With r2SCAN, we obtain for La6In5Ga (Cmmm) a reflectance dip wavelength of 650 nm and a minimum reflectance of the dip of 57 %.

Calculations on Mg3WRh4 (I4/mmm) with r2SCAN yield a reflectance dip wavelength of 450 nm and a minimum reflectance of the dip of 50 %.

With r2SCAN, we obtain for tetragonal Ti2CoRh (P4/mmm, no. 123) a reflectance dip wavelength of 720 nm and a minimum reflectance of the dip of 45 %.

Calculations on orthorhombic TlRhPaS3 (Cmcm, no. 63) with r2SCAN yield a reflectance dip wavelength of 480 nm and a minimum reflectance of the dip of 29 %.

With r2SCAN, we obtain for orthorhombic TiPd3Al (Cmcm, no. 63) a reflectance dip wavelength of 460 nm and a minimum reflectance of the dip of 46 %.

Calculations on hexagonal Hf3In3Al2 (P-62m, no. 189) with r2SCAN yield a reflectance dip wavelength of 390 nm and a minimum reflectance of the dip of 49 %.

With r2SCAN, we obtain for rhombohedral Hf4C2Te (R-3m, no. 166) a reflectance dip wavelength of 420 nm and a minimum reflectance of the dip of 32 %.

Calculations on trigonal Ag3In2SbSe6 (P-3m1, no. 164) with r2SCAN yield a reflectance dip wavelength of 600 nm and a minimum reflectance of the dip of 39 %.